Computed values

crystal, case, theory, remark, "core-level Ge 3d5/2 binding energy (from the vacuum level of the adsorbate-free surface, calibrated to one measured line) [eV]", core-level Ge 3d5/2 binding-energy shift (relative to the substrate's own line) [eV]
clean (100) surface of germanium with p(2×2) ordering of buckled dimers, "surface Ge atom (bonded to 3 Ge, and to N of the adsorbate; 0.5 Å below the adsorbate-free surface's top heavy atom) beside intact adsorbed NMe3, surface coverage 0.78 nm⁻²", PBEsol ΔSCF on r2SCAN+rVV10 geometries, a 3p hole stands in for the 3d one, 34.17, 0.34